When a Ga atom (bonded to 5 O; 3.74 Å from the defect) at an O vacancy (charge 0; the missing O was bonded to 1 In, 1 Ga and 1 Zn; nearest metals Ga at 1.5 Å, In at 1.6 Å, Zn at 2.2 Å, Ga at 3.3 Å and Ga at 3.6 Å) in amorphous oxide with a metal composition of In:Ga:Zn = 1:4:1 is calculated with LAK on r2SCAN geometries (remark: such values missed their lab check; a learned potential made the glass), the ⁷¹Ga QCC (C_Q) is -9.7 MHz. We ran HSE06 ΔSCF on r2SCAN+rVV10 geometries on a C atom (bonded to H and 2 C, and to Si of the surface) of intact adsorbed Ru(EtCp)2 on p(2×2) asymmetric-dimer phase of clean Si0.5Ge0.5(100) (surface concentration Γ = 0.82 nm⁻²) (remark: not checked against measurements; one random arrangement of the alloy; partly dissociated, with a bond stretched by over 18%) and found that its core-level C 1s binding-energy shift (relative to C bonded to H, 2 C and Ru in gaseous Ru(EtCp)2, 1.43, 1.43 and 2.18 Å from its heavy neighbours) is -0.49 eV. We ran r2SCAN+rVV10 on rescaled r2SCAN geometries on an Ar interstitial defect in tantalum(IV) carbide (TaC) (Fm-3m) (preferred site, Ar(g) reference state) (remark: not checked against measurements; the small cell strains the interstitial, raising its energy) and found that its dissolution energy neglecting zero-point vibrations is 14.11 eV and its impurity solution energy after r2SCAN zero-point correction is 14.16 eV. We ran r²SCAN on Bi migration by the vacancy mechanism in TaN (P-6m2) (on N's site, paired with a vacancy of N, rich limits set by the pure elements or spontaneous vacancies, ignoring other compounds) (remark: this method missed its lab check; a structure wasn't relaxed in its final electronic state; diffusion in real samples may be far faster) and found that its E_a for diffusion, equilibrium c_v, Ta-rich is 6.65 eV and its E_a for diffusion, equilibrium c_v, N-rich is 9.30 eV. When the reaction Ga(SCH3)3* + 3 H* (on O) → Ga vacancy holding 3 H + Ga(SCH3)3(g) at a top Ga atom (originally bonded to 3 O) on bare (010) face of beta-phase Ga2O3 (periodic surface cell, 1.37 nm² in area) is calculated with RPBE//r2SCAN+rVV10 (remark: not checked against measurements; a state may be metastable; the surface is metastable, as it has a lower form), the desorption energy (E_des) of the etch product is 1.25 eV. When a F–vacancy defect pair (F_O–V_O) in hexagonal lanthanum(III) oxide (charge -3, spin 1, on the O site with 6 La at a mean 2.73 Å and the O site with 4 La at a mean 2.39 Å, about C1 symmetry, nucleus: La with 6 O at 2.31 to 2.72 Å and 1 F at 2.95 Å, 3.83 Å from the atom with the most spin) is calculated with r2SCAN on HSE06 geometries (remark: the ground state is unsure), the Voronoi atomic spin population ρ is 0.164 electrons. When a F–Y defect pair (F_O–Y_Ge) in α-quartz germanium oxide (P3121) (energetically preferred configuration in each charge state) is calculated with HSE (remark: not checked against measurements), the Ω_rel for q = -2 with E_F at the valence-band maximum is 27.3 Å^3, the defect relaxation volume in charge state -2 at E_F = E_CBM is 9.3 Å^3, the dΔE_f/dε for (001) in-plane biaxial strain (positive in tension), q = -2, ε_F = 0 at the VBM is -115 meV/%, the minimum ∂E_form/∂ε over orientations, uniaxial tension along [100] with lateral relaxation, charge state -2, Fermi level at E_v is -79 meV/% and the max ∂E_form/∂ε for [100] uniaxial stress, tension positive, maximum taken over orientations, charge state q = -2, ε_F = VBM is -4 meV/%. When the reaction AlI* + H* → Al* + HI* on Al/Cu-terminated θ-CuAl2(101) is calculated with r2SCAN+rVV10//rev-vdW-DF2 (remark: the same calculation in rev-vdW-DF2 missed its lab check; only an estimate, as no saddle converged), the E_a relative to separately adsorbed reactants is 2.04 eV. We ran rev-vdW-DF2//r2SCAN+rVV10 on the etch step (*Ge)2(*GeF)GeF + H2O(g) + H2O(g) → (*Ge)2(*GeF)Ge(OH) + HF(g) + H2O(g) (H2O replacing F, with a second H2O as the proton's relay) on (100) germanium with a 2×1 dimer reconstruction and every dimer atom singly F-terminated (simulation box with 1.28 nm² in-plane area) (remark: r2SCAN+rVV10 missed its lab check on barriers) and found that its activation barrier relative to the adsorbed reactants is 0.22 eV, its energy of the transition state with respect to the infinitely separated reactants is -1.15 eV, its E_a,rev (from adsorbed products) is 0.07 eV and its overall barrier height (greatest energy of any state above any preceding one, desorption steps included) is 1.52 eV. When an O atom (bonded to 4 In at 2.07 to 2.24 Å) in amorphous oxide with a metal composition of In:Ga:Zn = 10:1:1 (sample 7, generated by quenching, no defect introduced) is calculated with LAK on r2SCAN geometries (remark: such values missed their lab check; a learned potential made the glass), the oxygen-17 quadrupolar coupling C_Q is 2.11 MHz. We ran DLPNO-CCSD(T)/CBS//B3LYP-D4 plus ωB97M-V/SMD solvation on F⁻-induced Si–O bond scission in the SiO2 model cluster SiF3-OSiH3 in water (1 M etchant, 4 more waters treated explicitly, associative channel, distinct from the lowest-lying path found) (remark: this method missed its lab check; rough, as a constrained structure stands in for a saddle) and found that its Gibbs free energy barrier at 25 °C (largest rise from the reactants or any preceding minimum) is 38.3 kJ/mol. We ran r2SCAN + T-matrix and Boltzmann transport on Co substituting for Al in aluminium nitride (AlN) (+2 charge state, excluding phonon scattering by free carriers, isotropic average) (remark: this method missed its lab check on dopants that give free carriers; the defect's scattering is probably a little low) and found that its defect density required to reduce the lattice thermal conductivity by 10% at 300 K is 7.5e+18 cm⁻³ and its defect density required to reduce the lattice thermal conductivity by 50% at 300 K is 1.1e+20 cm⁻³.